At the MACE-MPA-0 (machine-learned potential) level, triclinic Na2Ga2Si3GeO12 [P1, triclinic] shows an energy of formation of -2.43 eV per atom. According to PBE+D3(BJ), a sheet of berndtite (tin disulfide) [P-3m1, trigonal] (1 layer) has an energy of formation of -0.45 eV per atom. According to PET-OMAD-S (machine-learned potential), Mo5As4 [I4/m] has an energy of formation of -0.29 eV per atom. According to rev-vdW-DF2, monoclinic W4S3Se2Te3 [Pm, monoclinic] has an energy of formation of -0.43 eV per atom. According to MS2, TaNb7C2N2 [Pm] (remark: doubtful: it includes the strain energy of another functional's geometry) has an energy of formation of -0.71 eV per atom. At the PET-OMAD-S (machine-learned potential) level, orthorhombic CaCuPt4 [Cmmm, orthorhombic] shows an energy of formation of -0.47 eV per atom. According to PBE, monoclinic InGa3Al4P6As2 [Cm, monoclinic] has an energy of formation of -0.46 eV per atom. At the LDA level, B4 magnesium oxide (remark: doubtful: it includes the strain energy of another functional's geometry) shows an energy of formation of -2.91 eV per atom. Measurements on MgO (Fm-3m) find a formation enthalpy of -601.6 kJ/mol. At the MACE-MPA-0 (machine-learned potential) level, cubic LuIn3 [Pm-3m, cubic] shows an energy of formation of -0.35 eV per atom. At the r2SCAN level, RuIrO4 [P-421m] shows an energy of formation of -1.09 eV per atom. According to PBE, hexagonal TaMo2SnSe8 [P-6m2, hexagonal] (remark: doubtful: it includes the strain energy of another functional's geometry) has an energy of formation of -0.46 eV per atom. At the PBE+D3(BJ) level, rhombohedral WSSe [R3m, rhombohedral] shows an energy of formation of -0.76 eV per atom. According to LDA, monoclinic Hg3ZnSe2S2 [Pm, monoclinic] has an energy of formation of -0.36 eV per atom. According to SCAN, a sheet of rhombohedral cadmium chloride [R-3m, rhombohedral] (1 layer) (remark: doubtful: it includes the strain energy of another functional's geometry) has an energy of formation of -1.35 eV per atom. According to PET-MAD-S 1.6 (machine-learned potential), Au3Al2GaTe6 [Cm] has an energy of formation of -0.26 eV per atom. According to SevenNet-0 (machine-learned potential), orthorhombic CoNi2Cu [Pmm2, orthorhombic] has an energy of formation of 0.07 eV per atom.